Calculations on Bi substituting for Ge in Fe3Ge [Fm-3m] (1 in 8) with PET-OMat-S (machine-learned potential) yield an energy of substitution of 2.56 eV. Calculations on the (112̄0) face of hexagonal CaCuSb [P6₃/mmc] (4.4-Å-thick slab) with DFT-HSE06 (remark: doubtful: this k-mesh is coarse for a metal) yield an E_vac − E_CBM of 2.82 eV.